Simulation summary

We ran r2SCAN on Si incorporated on the P sublattice (site 1 of 4) in Ga5AlP6 (Pmm2) (1 of 12 replaced) and found that its calculated largest E_g near the Fermi energy is 1.352 eV and its calculated HOMO-LUMO gap is 0.000 eV.
We ran optPBE-vdW on Rh2Cu5 (P-1) and found that its average DOS within approximately ±0.4 eV of the Fermi level is 0.963 states/eV per atom.
When Mg3Y2Co2 (Cmmm) is calculated with PET-OMat-S (machine-learned potential), the atomic volume is 22 Å^3/atom.
When the neutral H interstitial in In5GaTeSe5 (P3m1) (supercell size: 36 atoms, reference: pure elements) is calculated with MACE-MPA-0+D3(BJ) (machine-learned potential), the defect formation enthalpy ΔH_f is 0.7 eV.
We ran r²SCAN-L on a neutral O vacancy (site 2 of 4) in Sr3HfNb2O9 (P4/mmm) (30-atom cell) and found that its average DOS within approximately ±0.4 eV of the Fermi level is 0.207 states/eV per atom.
We ran r²SCAN+D3(BJ) on a neutral missing Ac atom in Na2AcYS4 (P2/m) (supercell size: 32 atoms, reference: pure elements) and found that its defect formation enthalpy ΔH_f is 10.5 eV.
When Cr substituting for Mo in VMo2S4 (P-1) (1 in 8) is calculated with PBEsol, the spin polarization around the Fermi energy is 0.03 % and the net spin magnetic moment per cell is 0.289 μB.
When Mn5FeGeGa (Amm2) is calculated with PBEsol, the average distance between Fe and its 12 nearest neighbours is 2.523 Å.
When YbCoNiSi2 (F222) is calculated with AM05 (remark: doubtful: it includes the strain energy of another functional's geometry), the mixing energy relative to YbNi2Si2 and YbCo2Si2 in the I4/mmm structure is 18.74 meV atom⁻¹.
When Hf2TaZr3GaBi2 (Amm2) is calculated with PBEsol, the E_f is -0.4 eV/atom.
When a neutral V-on-Ge antisite in V6Ge2P (P31m) (27-atom cell) is calculated with r2SCAN, the average DOS within approximately ±0.4 eV of the Fermi level is 0.724 states/eV per atom.
When Rb2PdH2(001) surface (I4/mmm) (d_slab = 6.3 Å) is calculated with r²SCAN+rVV10+SOC, the calculated band gap is 1.4 eV.
When La6C2N(010) surface (C2/m) (d_slab = 3.6 Å) is calculated with PBEsol, the surface formation energy is 0.8 J/m2.
When Hf incorporated on the Ta sublattice in TiTaCo2Al4 (P4mm) (1 of 4 replaced) is calculated with r²SCAN+rVV10, the substitution energy is -0.3 eV.
We ran PBEsol on a neutral native Te interstitial in Ge2STe (Cc) (cell size N_atoms = 32) and found that its max. displacement of host atoms is 1.536 Å.
When Ge incorporated on the In sublattice (site 2 of 2) in In2GaAl3P6 (Pm) (1 of 4 replaced) is calculated with rev-vdW-DF2 (remark: doubtful: it includes the strain energy of another functional's geometry), the substitution energy is 1.0 eV.
We ran r2SCAN on Mn3B2(101) surface (P4/mbm) (d_slab = 3.8 Å) and found that its calculated band gap is 0.0 eV.
When C incorporated on the N sublattice (next to 4 In) in In4GaN5 (I-4) (1 of 15 replaced) is calculated with r2SCAN, the a-axis lattice constant is 7.772 Å, the unit-cell parameter c is 4.886 Å, the ⟨d⟩ from the doped site to its 4 NNs is 2.168 Å and the ΔV_atom/V_atom is 0.703 %.
When Mg2CuGaS4 (I-42m) is calculated with AM05, the calculated largest E_g near the Fermi energy is 1.677 eV and the calculated HOMO-LUMO gap is 1.677 eV.
We ran SG4 on SrBiAs(001) surface (Cmcm) (d_slab = 10.8 Å) (remark: doubtful) and found that its average DOS within approximately ±0.2 eV of the Fermi level is 0.623 states/eV per atom.
We ran r²SCAN+rVV10 on Si incorporated on the Sn sublattice in Cu2SnTe3 (Cm) (1 of 5 replaced) and found that its average DOS within approximately ±0.4 eV of the Fermi level is 0.152 states/eV per atom.
When In incorporated on the Ge sublattice in MnGaGe (P4/nmm) (1 of 8 replaced) is calculated with r2SCAN (remark: doubtful), the net spin magnetic moment per cell is 26.2 μB.
We ran PBEsol+D3 on Mg2Si2P3As (C2) (remark: doubtful: it includes the strain energy of another functional's geometry) and found that its E_f is -0.4 eV/atom.
When CsLiCdTe2 (I-4m2) is calculated with vdW-DF2, the calculated largest E_g near the Fermi energy is 1.415 eV and the calculated HOMO-LUMO gap is 1.415 eV.
When Pd9GaSn2 (P4/mmm) is calculated with SCAN, the average DOS within approximately ±0.4 eV of the Fermi level is 0.602 states/eV per atom.
We ran optPBE-vdW on HfTiIr2Ni4Ge4 (I4mm) and found that its average DOS within approximately ±0.4 eV of the Fermi level is 0.878 states/eV per atom.
We ran r2SCAN on Sn substituting for As in Ba2As (Pnma) (1 in 8) and found that its a-axis lattice constant is 8.269 Å, its lattice parameter b is 5.097 Å, its unit-cell parameter c is 10.82 Å, its ⟨d⟩ from the doped site to its 9 NNs is 3.630 Å and its ΔV_atom/V_atom is 2.732 %.
When Pd2NiAu3Sn6 (C2/m) is calculated with optB86b-vdW, the average DOS within approximately ±0.4 eV of the Fermi level is 0.405 states/eV per atom.
We ran HISS on TaCrN(10-10) surface (P31m) (d_slab = 17.5 Å) and found that its calculated band gap is 0.0 eV.
When Zn substituting for Ga (site 5 of 6) in Ga6NP3As2 (Pm) (1 in 12) is calculated with r²SCAN+D3(BJ), the substitution energy is 0.4 eV.
We ran HSEsol on Zr8Ir5RhCo2 (Cm) (remark: doubtful: it includes the strain energy of another functional's geometry) and found that its mixing energy relative to Zr4Rh3Co and Zr4Ir3Co in the Pm structure is -7.255 meV atom⁻¹.
When Ti3Ge2(100) surface (P4/mbm) (d_slab = 10.1 Å) is calculated with PBEsol, the average DOS within approximately ±0.2 eV of the Fermi level is 1.150 states/eV per atom.